First-principles data

When the reaction AlH3(N(CH3)3)* → AlH2(N(CH3)3)* + H* on Rh(111) precovered with 1.9 acac per nm² (1.57 nm² cell, acac: acetylacetonate) is calculated with r2SCAN+rVV10//rev-vdW-DF2 (remark: the same calculation in rev-vdW-DF2 missed its lab check on clean surfaces' barriers; it may split as it lands; the slab's lower magnetic state isn't used), the forward activation barrier from the adsorbed reactant is 0.00 eV.